According to r²SCAN, AgCoTe₄ (space group P2/m) (at 1.5 GPa) (remark: without LO-TO splitting) has an ω_max(Γ) of 242 1/cm. According to r2SCAN+SOC, tetragonal beta-bismuth oxide has a calculated smallest direct gap of 1.931 eV. In experiments on Bi2O3 (P-421c), the band gap is 2.58 eV (β, tetragonal). At the OFR2 level, Bi₂Pt₂Pd (space group R3̄m) (-2% biaxial strain in the (0001) plane) shows an atomic volume of 20.7 A^3/atom. At the LDA level, ScNa₃Cl₆ (space group R3̄) shows an atomic volume of 23.2 A^3/atom. According to r²SCAN, Al₂AgCuSe₄ (space group I4̄) has a mh* (harmonic average over directions) of 0.571 m_e, a modulus of rigidity (Hill average) of 24.01 GPa, a Young's modulus (Voigt–Reuss–Hill average) of 64.25 GPa, a highest Γ-point phonon frequency of the simulation cell of 368.6 1/cm, a mixing energy relative to AgAlSe₂ and CuAlSe₂ in the I4̄2d structure of 11.15 meV atom⁻¹ and a polycrystalline Poisson's ratio ν (Hill average) of 0.338. At the r²SCAN level, Zr2N2Se (space group P63/mmc) shows a calculated bandgap energy of 0.67 eV. According to r²SCAN, HfZr3Nb4N4 (space group I4mm) has an atomic volume of 14.4 A^3/atom. According to r²SCAN, Zn₂BaO₃ (space group Immm) has a highest Γ-point phonon frequency of the simulation cell of 566.4 1/cm. At the GGA-PBEsol level, CdPb₃TeS₃ (space group Pmmm) shows an atomic volume of 26.4 A^3/atom. At the r2SCAN+SOC level, GaPtV₆ (space group Pm3̄) shows an atomic volume of 13.5 A^3/atom. According to r²SCAN, Ba2Nb2O7 (space group C2/m) (at 12 GPa) has an atomic volume of 14.3 A^3/atom. At the GGA-PBEsol level, Al₂Nb (space group Pmmn) shows a D(E) averaged from about 0.2 eV below to about 0.2 eV above EF of 0.589 states/eV per atom, a polarization-averaged intraband plasma energy of 5.537 eV and a ⟨ρλ⟩ (orientational average) of 9.809 10⁻¹⁶ Ω m². According to GGA-PBEsol, ordered AlP₀.₂As₀.₈ (space group Imm2) has an E_f of -0.46 eV atom⁻¹. According to vdW-DF3-opt1, ordered RuCuZn₁.₅Cd₀.₅ (space group Fmmm) (+2% biaxial strain in the (001) plane) has a D(E) averaged from about 0.2 eV below to about 0.2 eV above EF of 0.489 states/eV per atom, an E(ε) − E(0) of 7.268 meV atom⁻¹ and an average of the two in-plane principal stresses (tension taken as positive) of 4.547 GPa. According to GGA-PBEsol, VTi₂ (space group P3̄m1) (remark: without LO-TO splitting) has an ω_max(Γ) of 179 1/cm. According to HSE06, ordered CdSe₀.₇₅Te₀.₂₅ (space group Pmm2) has a calculated bandgap energy of 1.29 eV.